| compound | symmetry | method | hyperbolic bandwidth [eV] | absorptive part ε2 of the interband dielectric function averaged from 800 to 2500 nm |
|---|---|---|---|---|
| Ag2Au2Sn | P4/mbm | r2SCAN meta-GGA | 0.00 | 62 |